orthorhombic LuAc2SbO7 (Imma) by DFT (r2SCAN) -> distance to the next valence band 0.19 eV
monoclinic C9H7NO4Zn (C2/c) by r2SCAN+rVV10 -> distance to the next valence band 0.04 eV
cubic Rb2TbNpO6 (rubidium terbium neptunium oxide) (Fm-3m) by DFT (r2SCAN) -> distance to the next valence band 0.00 eV
triclinic RhSi3As2 (P1) by DFT (r2SCAN) -> distance to the next valence band 0.45 eV